DFT results

famatinite-type Ga3InN4, (100) slab, 4.6 Å thick film by HISS (remark: doubtful: it includes the strain energy of another functional's geometry) -> surface energy 2.46 J/m²
monoclinic C4Hf5N2Zr in C2/m by r²SCAN -> formation energy -1.50 eV per atom
CaYZn10 in Pmmm, Li substituting for Zn (site 2 of 5), 1 in 20 by DFT-LDA (remark: doubtful: it includes the strain energy of another functional's geometry) -> substitution energy E_sub 0.13 eV
trigonal SSe3Zn4 in P3m1, (11-20) slab, 9.8 Å thick film by r²SCAN+D3(BJ)-ATM -> ionization energy 6.09 eV
Ru2IrO6, (0001) film, about 8 Å thick ({111} on the underlying cubic axes), with S for the outermost O by rVV10 -> WF 5.09 eV
tetragonal AlLa3Zn2 in P4/mmm, (110) slab, 7.8 Å thick film by optB88-vdW -> WF 3.28 eV
trigonal CeLi3Sb2 in P-3m1 by HSE12s -> largest on-site spin moment 1.008 μ_B
hexagonal AgGdGe in P-62m by GGA-PBEsol -> calculated energy band gap 0.00 eV
TiW2 in I4/mmm, (001) surface, 4.7 Å film by PET-OMAD-S (machine-learned potential) -> surface energy 4.12 J/m²
Sr6SeTe5 in C2/m, (010) surface, 20.8 Å film by HSE12s -> calculated energy band gap 2.13 eV
KNa2CrO4 in I-42m, (100) surface, 14.4 Å film by HSE -> largest on-site spin moment 0.855 μ_B
monoclinic Cd2PSb3Sn2 in C2, neutral Cd-site vacancy, supercell size: 32 atoms, reference: pure elements by HSE (remark: doubtful: it includes the strain energy of another functional's geometry) -> energy of formation 2.05 eV
tetragonal Ag3CaIn in I4mm, (100) slab, 8.2 Å thick film by N12 (remark: doubtful) -> density of electronic states g(E) within roughly 0.2 eV on either side of the Fermi level 0.515 states/eV per atom
tetragonal Al3CuPt2 in P-4m2, Pb at the Pt position, 1 out of 8 by GGA-PBEsol -> density of electronic states g(E) within roughly 0.4 eV on either side of the Fermi level 0.413 states/eV per atom
hexagonal BaPPd in P-6m2, (11-20) slab, 10.4 Å thick film by optPBE-vdW (remark: doubtful: it includes the strain energy of another functional's geometry) -> surface energy 0.90 J/m²
ZrSc3Co8Al4 in Pm-3m by HSE (remark: doubtful) -> near-EF spin polarization -28.87 %